harmonic transition-state theory on optB88-vdW//rev-vdW-DF2 predicts that CH$_{3}$NH(ads) → CH$_{3}$(ads) + NH(ads) on Ru(10$\bar{1}$1) (remark: the same calculation in rev-vdW-DF2 missed its lab check on barriers) has a decadic logarithm of the forward rate coefficient in s⁻¹ at 200 °C of 0.5, a decadic logarithm of the forward rate coefficient in s⁻¹ at 300 °C of 2.8, a decadic logarithm of the forward rate coefficient in s⁻¹ at 400 °C of 4.4 and a log10 of the reverse rate constant in s⁻¹ at 300 °C, per site at unit coverages of -5.8.
r2SCAN+rVV10 predicts that one Mg atom on suspended single-layer 1T-TiS$_{2}$ with a closest-spaced pair of V_S, one per face (at the site where it adsorbs) has a Bader effective charge of Mg, positive for electron loss of 1.67 e, a shortest Mg-S distance of 2.31 angstrom and a shortest Mg-Ti distance of 3.16 angstrom.
DFT-HSE06 gives N on O's site in amorphous Ga2O3 (at an O site originally bonded to Ga at 1.90 Å, Ga at 1.90 Å, Ga at 1.98 Å) (remark: a learned potential made the glass; not checked against measurements, and a related check on crystals missed; one site in one model) a (1-/1+) thermodynamic transition level above the valence band edge of 1.71 eV.
r2SCAN+rVV10 gives a free-standing (110) film of 4 cation layers cut from rutile (P42/mnm) SnO2 (2×1 cell, with 1 NH3 taken up on each face per 43 Å² cell) (remark: not checked against measurements; sensitive to the arrangement of H) an absolute vacuum-level difference between the two surfaces of 0.00 eV and an IE shift vs. bare film (from bulk E$_{v}$, avg. of both faces) of -1.98 eV.
rev-vdW-DF2 gives the decomposition COH* → CO* + H* over Ni-terminated δ-Ni$_{2}$Si(100), indexed with b < a < c (remark: this method missed its lab check) an E$_{a}$ from the adsorbed reactant of 0.49 eV.
harmonic transition-state theory on optB88-vdW//rev-vdW-DF2 gives AlClI$_{3}$(a) → AlClI$_{2}$(a) + I(a) on the Al-terminated (110) face of Al$_{3}$Ta (remark: the same calculation in rev-vdW-DF2 missed its lab check on barriers) a log10 of the reverse rate constant in s⁻¹ at 300 °C, per site at unit coverages of 5.8.
transition-state theory on r2SCAN+rVV10 gives the reaction OH* + PhPO3H2 → C6H6O3P* + H2O (PhPO3H2 = phenylphosphonic acid) on amorphous SiO$_{2}$ with 4.1 OH/nm² (lateral cell area 1.45 nm², under 10 Pa of gas) (remark: this method missed its lab check on sticking probabilities; one patch of a glass that a learned potential made; the slab has a lower form) a log₁₀ of the net reaction rate per surface site (s⁻¹) at 150 °C, side reactions ignored of 3.4, a log₁₀ of the net reaction rate per surface site (s⁻¹) at 250 °C, side reactions ignored of 4.1, a log₁₀ of the net reaction rate per surface site (s⁻¹) at 350 °C, side reactions ignored of 3.5 and a log₁₀ of the net reaction rate per surface site (s⁻¹) at 450 °C, side reactions ignored of 2.7.
LAK on r2SCAN geometries gives an O atom (bonded to 2 In, 1 Ga and 1 Zn; 3.23 Å from the defect) at interstitial H (charge +1; as a hydroxyl; nearest metals Ga at 2.4 Å, In at 2.5 Å, Zn at 2.6 Å, In at 2.6 Å and Zn at 3.0 Å) in amorphous In-Ga-Zn-O (In:Ga:Zn = 2:1:1) (remark: such values missed their lab check; a learned potential made the glass) a ¹⁷O quadrupole coupling C_Q (eQV_zz/h) of -3.11 MHz.
HSE06 on r2SCAN geometries gives the monoclinic β polymorph of Ga$_{2}$O$_{3}$ (C2/m) with Ga-site Sn doping (site fraction 4.17%, dopant density 1.6×10²¹/cm³) (dopants: neutral and periodic, site neighbors: 6 O, lattice: undoped r2SCAN, site symmetry: m, SOC: off) (remark: this method missed its lab check) an optical (conductivity) effective mass of electrons in the a direction (undoped host, RBA, same carrier density) of 0.482 m_e, an optical mass for E ∥ b in the rigid-band model of the undoped crystal at matched electron density of 0.460 m_e and an optical mass for E ⊥ ab in the rigid-band model of the undoped crystal at matched electron density of 0.457 m_e.
ωB97M-V/SMD//B3LYP-D4 gives Ge–Ge bond scission by HF$_{2}$⁻ in water for the germanium model cluster GeF$_{3}$–GeH$_{3}$ (1 M etchant, 3 more waters treated explicitly, associative channel) (remark: this method missed its lab check) a ΔG‡ of TS4 measured from the separated reactants at 25 °C (step with 2 H transfers) of 123.4 kJ mol⁻¹ and a G$_{rel}$ of the product complex (25 °C, reference: infinitely separated reactants) of -6.0 kJ mol⁻¹.
ωB97M-V without VV10//ωB97X-D3(BJ) gives gaseous InI3 (name: indium triiodide) an electric dipole moment of 0.01 D.
RPBE-D3//r2SCAN+rVV10 predicts that F$_{2}$ on NH$_{2}$/H-terminated Si(100)-(2×1), one of each per dimer, with the NH$_{2}$ groups all on one side of the dimer row (coverage 0.85 per nm², reacted: split into 2 × F (on Si), 1 F-F bond opened) (remark: not checked against measurements) has an adsorption energy of the reacted state relative to the gas-phase molecule (negative if exothermic) of -7.54 eV.
rev-vdW-DF2 predicts that the reaction COH* → OH* + C* on Mo/Si-terminated tetragonal MoSi2(110) (remark: this method missed its lab check) has an E$_{a}$ from the adsorbed reactant of 0.85 eV.
HSE06 on r2SCAN+rVV10 geometries predicts that polar o-Hf$_{0.5}$Zr$_{0.5}$O$_{2}$ with 6.25% of the cations replaced by Ga and 1.56% of the O sites left vacant as compensation ((111) film, +2% biaxial strain, one Hf$_{15}$Zr$_{15}$Ga$_{2}$O$_{63}$ SQS, lowest-barrier unconstrained switching path found, 32 f.u.) (remark: not checked against measurements; its saddle is one of uniform reversal) has a ferroelectric switching barrier of 22.3 meV per formula unit.
rev-vdW-DF2 gives CH$_{2}$NH$_{2}$* → CH$_{2}$* + NH$_{2}$* on the N-terminated ε-TaN(10$\bar{1}$1) surface a length of the breaking C-N bond in the transition state of 2.05 angstrom, a ν‡ (magnitude of the imaginary frequency, fixed slab) of 446 1/cm, a net adsorbate charge at the transition state from Bader analysis of -0.76 e and a ZPE correction to E$_{a}$,fwd of -0.15 eV.
RPBE ΔSCF on r2SCAN+rVV10 geometries gives a surface Ru atom (bonded to 6 Al and 4 Ru, and to Cl of the adsorbate; level with the adsorbate-free surface's top heavy atom; one of 3 alike) beside reacted SiCl4 (split into Cl2Si (on Ru) and 2 × Cl (on Al and Ru)) on bare (110) face of RuAl (at a coverage of 1.00/nm²) (remark: its lab check passed, but had no case like this; its calibration, in a metal, may not carry over; other products may be lower) a Ru 3d5/2 core-electron binding energy (CEBE) from E$_{F}$ on a scale anchored to one measured line of 278.67 eV.